{"compound": "Ga4CoSr", "space_group": "Pmma", "method": "r2SCAN", "N(EF) [per eV per atom]": 0.33}
{"compound": "AlRhTi2", "space_group": "I4/mmm", "method": "r2SCAN", "N(EF) [per eV per atom]": 0.50}
{"compound": "Zn3HfMg", "space_group": "Cmcm", "method": "r2SCAN", "N(EF) [per eV per atom]": 0.47}
{"compound": "ScY", "space_group": "Cm", "method": "r2SCAN", "N(EF) [per eV per atom]": 0.80}
{"compound": "AuPdRhHf", "space_group": "Pmmm", "method": "r2SCAN", "N(EF) [per eV per atom]": 0.13}
{"compound": "RhFeCr", "space_group": "I4mm", "method": "r2SCAN", "N(EF) [per eV per atom]": 0.22}
{"compound": "Ta2Ru6C", "space_group": "Fm-3m", "method": "r2SCAN", "N(EF) [per eV per atom]": 0.46}
{"compound": "Mg4Sc3Y", "space_group": "P4/mmm", "method": "r2SCAN", "N(EF) [per eV per atom]": 0.94}
{"compound": "Y2W2Ge2C", "space_group": "C2/m", "method": "r2SCAN", "N(EF) [per eV per atom]": 0.25}
{"compound": "Pt3Ni3Zr2", "space_group": "Pmmm", "method": "r2SCAN", "N(EF) [per eV per atom]": 0.24}
{"compound": "Al2Au3Cu", "space_group": "C2/m", "method": "r2SCAN", "N(EF) [per eV per atom]": 0.27}
{"compound": "Pt5Pd2Nb", "space_group": "I4/mmm", "method": "r2SCAN", "N(EF) [per eV per atom]": 0.98}
{"compound": "vanadium aluminium carbide MAX phase", "space_group": "P63/mmc", "method": "r2SCAN", "N(EF) [per eV per atom]": 0.59}
{"compound": "La4Ni3Ir", "space_group": "Pmm2", "method": "r2SCAN", "N(EF) [per eV per atom]": 0.71}
{"compound": "InAgScLi", "space_group": "F-43m", "method": "r2SCAN", "N(EF) [per eV per atom]": 0.15}
{"compound": "SnCuMg", "space_group": "P63mc", "method": "r2SCAN", "N(EF) [per eV per atom]": 0.45}
{"compound": "Ru5CrZr6", "space_group": "Immm", "method": "r2SCAN", "N(EF) [per eV per atom]": 0.46}
{"compound": "Au2AgRhBa6", "space_group": "R3", "method": "r2SCAN", "N(EF) [per eV per atom]": 0.55}
{"compound": "Al3La4O10", "space_group": "I4/mmm", "method": "r2SCAN", "N(EF) [per eV per atom]": 0.14}
{"compound": "NbV4W", "space_group": "F-43m", "method": "r2SCAN", "N(EF) [per eV per atom]": 0.26}
{"compound": "ZnAuRhLa2", "space_group": "P21/m", "method": "r2SCAN", "N(EF) [per eV per atom]": 0.59}
{"compound": "FeZrP", "space_group": "Pnma", "method": "r2SCAN", "N(EF) [per eV per atom]": 0.41}
{"compound": "La3Ba2Te6", "space_group": "C2/m", "method": "r2SCAN+rVV10", "N(EF) [per eV per atom]": 0.34}
{"compound": "Ir5NiY6", "space_group": "Cmmm", "method": "r2SCAN", "N(EF) [per eV per atom]": 0.37}